Computed values

Calculations on Ge5Te4Se (C2/m) with GW (G0W0@HSE06) yield a calculated minimum direct band gap of 0.39 eV, a spectral weight of the quasiparticle peak at the VBM of 0.78 and a Z_CBM of 0.78.
Calculations on YCoF6 (C2) with DFT-HSE06 yield a calculated minimum direct band gap of 4.15 eV.
With DFT-r2SCAN, we obtain for YbPS3 (P21/c) a mean atomic volume of 21.5 A^3/atom.
Calculations on Rb3LiPu2O9 (P-3m1) with DFT-r2SCAN yield an in-plane (ab) electron effective mass of 2.8 m0 and an electron effective mass me* along the c direction of 34 m0.
With DFT-r2SCAN, we obtain for In5PtMg8 (I-4m2) a DOS at EF of 0.33 per eV per atom.
Calculations on Pt12NiO16 (P-1) with DFT-HSE06 yield a calculated VBM–CBM gap of 0.00 eV.
With DFT-r2SCAN, we obtain for Ag2Li3Cl6 (C2/m) a local magnetic moment on Ag of 0.22 μ_B.
With DFT-r2SCAN, we obtain for Cu3Pd12Nb (P4/mmm) a 4d-projected local density of states at the Fermi level per eV per niobium atom of 0.66, a 4d-projected local density of states at the Fermi level per eV per palladium atom of 0.85 and a 3d-projected local density of states at the Fermi level per eV per copper atom of 0.18.